{"compound": "SrNiF4", "space_group": "I4/mcm", "method": "r²SCAN+U", "first-neighbor distance r(Ni–F) [Å]": 1.95, "first-neighbor distance r(Sr–F) [Å]": 2.48}
{"compound": "Ca2Pd3O8", "space_group": "C2/m", "method": "r2SCAN", "first-neighbor distance r(Pd–O) [Å]": 1.97, "first-neighbor distance r(Ca–O) [Å]": 2.27}
{"compound": "Rb3LiCu2Cl8", "space_group": "C2/m", "method": "r²SCAN+rVV10", "first-neighbor distance r(Cu–Cl) [Å]": 2.16, "first-neighbor distance r(Li–Cl) [Å]": 2.54, "first-neighbor distance r(Rb–Cl) [Å]": 3.13}
{"compound": "SrPd2Ge", "space_group": "P63/mmc", "method": "r2SCAN", "first-neighbor distance r(Pd–Ge) [Å]": 2.57, "first-neighbor distance r(Sr–Pd) [Å]": 3.15}
{"compound": "C18H9BO3", "space_group": "C2/c", "method": "r²SCAN+rVV10", "first-neighbor distance r(C–H) [Å]": 1.08, "NN C–C separation [Å]": 1.39, "first-neighbor distance r(C–O) [Å]": 1.39, "first-neighbor distance r(C–B) [Å]": 1.46}
{"compound": "Pb2ThCl8", "space_group": "Cm", "method": "r²SCAN+rVV10", "first-neighbor distance r(Th–Cl) [Å]": 2.74, "first-neighbor distance r(Pb–Cl) [Å]": 2.91}
{"compound": "La4PdSi3", "space_group": "Pmm2", "method": "r2SCAN", "NN Si–Si separation [Å]": 2.52, "first-neighbor distance r(Pd–Si) [Å]": 2.57, "first-neighbor distance r(La–Pd) [Å]": 3.13, "first-neighbor distance r(La–Si) [Å]": 3.15}
{"compound": "La7GaCl12", "space_group": "R-3", "method": "r²SCAN+rVV10", "first-neighbor distance r(La–Cl) [Å]": 2.88, "first-neighbor distance r(La–Ga) [Å]": 2.98}
{"compound": "Cs2LiTmBr6", "space_group": "Fm-3m", "method": "r²SCAN+rVV10", "first-neighbor distance r(Li–Br) [Å]": 2.71, "first-neighbor distance r(Tm–Br) [Å]": 2.73, "first-neighbor distance r(Cs–Br) [Å]": 3.85}
{"compound": "Sb(N3)3", "space_group": "P-1", "method": "r²SCAN+rVV10", "NN N–N separation [Å]": 1.13, "first-neighbor distance r(Sb–N) [Å]": 2.15}
{"compound": "Hg3SiSe2F6", "space_group": "P-3m1", "method": "r²SCAN+rVV10", "first-neighbor distance r(Si–F) [Å]": 1.70, "first-neighbor distance r(Hg–Se) [Å]": 2.48}
{"compound": "CeY2NpO8", "space_group": "Pmmm", "method": "r2SCAN", "first-neighbor distance r(Np–O) [Å]": 2.14, "first-neighbor distance r(Ce–O) [Å]": 2.32, "first-neighbor distance r(Y–O) [Å]": 2.32}
{"compound": "Ta5Rh", "space_group": "Cmmm", "method": "r2SCAN", "first-neighbor distance r(Ta–Rh) [Å]": 2.76, "NN Ta–Ta separation [Å]": 2.80}
{"compound": "Rb3Ta2AsS11", "space_group": "Cc", "method": "r²SCAN+rVV10", "NN S–S separation [Å]": 2.07, "first-neighbor distance r(Ta–S) [Å]": 2.22, "first-neighbor distance r(As–S) [Å]": 2.24, "first-neighbor distance r(Rb–S) [Å]": 3.20}
{"compound": "KPt(PO4)2", "space_group": "P-3", "method": "r2SCAN", "first-neighbor distance r(P–O) [Å]": 1.49, "first-neighbor distance r(Pt–O) [Å]": 1.96, "first-neighbor distance r(K–O) [Å]": 2.92}
{"compound": "AgGaCl4", "space_group": "I-4", "method": "r²SCAN+rVV10", "first-neighbor distance r(Ga–Cl) [Å]": 2.19, "first-neighbor distance r(Ag–Cl) [Å]": 2.57}
{"compound": "CuBr-IV", "method": "r²SCAN+rVV10", "first-neighbor distance r(Cu–Br) [Å]": 2.49}
{"compound": "C13H15FN2O3", "space_group": "P-1", "method": "r²SCAN+rVV10", "first-neighbor distance r(C–H) [Å]": 1.08, "first-neighbor distance r(O–N) [Å]": 1.22, "first-neighbor distance r(C–O) [Å]": 1.24, "first-neighbor distance r(C–N) [Å]": 1.35, "NN C–C separation [Å]": 1.38, "first-neighbor distance r(C–F) [Å]": 1.44}
{"compound": "Zr5Ru4Ga", "space_group": "P4/mmm", "method": "r2SCAN", "first-neighbor distance r(Zr–Ru) [Å]": 2.81, "first-neighbor distance r(Zr–Ga) [Å]": 2.91}
{"compound": "C20H28N4NiO14", "space_group": "P-1", "method": "r²SCAN+rVV10", "first-neighbor distance r(Ni–O) [Å]": 2.03}
{"compound": "LiCe3SiS7", "space_group": "P63", "method": "r2SCAN", "first-neighbor distance r(Si–S) [Å]": 2.10, "first-neighbor distance r(Li–S) [Å]": 2.60, "first-neighbor distance r(Ce–S) [Å]": 2.84}
{"compound": "Ni12Pd2Si7", "space_group": "P-6", "method": "r2SCAN", "first-neighbor distance r(Ni–Si) [Å]": 2.24, "first-neighbor distance r(Pd–Si) [Å]": 2.64}
{"compound": "Gd4SiS3", "space_group": "I4/mmm", "method": "r2SCAN", "first-neighbor distance r(Gd–Si) [Å]": 2.83, "first-neighbor distance r(Gd–S) [Å]": 2.84}
{"compound": "Mg3RhZn8", "space_group": "R3m", "method": "r2SCAN", "NN Zn–Zn separation [Å]": 2.47, "first-neighbor distance r(Mg–Zn) [Å]": 2.81, "first-neighbor distance r(Rh–Zn) [Å]": 2.88}
{"compound": "delta-AlO(OH)", "space_group": "Pmn21", "method": "r2SCAN", "first-neighbor distance r(O–H) [Å]": 1.02, "first-neighbor distance r(Al–O) [Å]": 1.86}
{"compound": "MnPt2Ga2", "space_group": "Pmmn", "method": "r2SCAN", "first-neighbor distance r(Pt–Ga) [Å]": 2.55, "first-neighbor distance r(Mn–Pt) [Å]": 2.61}
{"compound": "HgZnS2", "space_group": "Pmc21", "method": "r2SCAN", "first-neighbor distance r(Zn–S) [Å]": 2.33, "first-neighbor distance r(Hg–S) [Å]": 2.55}
{"compound": "Sc5Hf", "space_group": "C2/m", "method": "r2SCAN", "NN Sc–Sc separation [Å]": 3.19, "first-neighbor distance r(Sc–Hf) [Å]": 3.25}
{"compound": "Mg2SiTe4", "space_group": "Pnma", "method": "r²SCAN+rVV10", "first-neighbor distance r(Si–Te) [Å]": 2.49, "first-neighbor distance r(Mg–Te) [Å]": 2.89}
{"compound": "Sc4ZrAu5", "space_group": "Pmmm", "method": "r2SCAN", "first-neighbor distance r(Sc–Au) [Å]": 2.84, "first-neighbor distance r(Zr–Au) [Å]": 2.96}
{"compound": "RbNaTa2O6", "space_group": "P4/mmm", "method": "r2SCAN", "first-neighbor distance r(Ta–O) [Å]": 1.96, "first-neighbor distance r(Na–O) [Å]": 2.77, "first-neighbor distance r(Rb–O) [Å]": 2.82}
{"compound": "Sc5Al2Te2", "space_group": "Cmce", "method": "r2SCAN", "NN Al–Al separation [Å]": 2.68, "first-neighbor distance r(Sc–Al) [Å]": 2.87, "first-neighbor distance r(Sc–Te) [Å]": 3.00}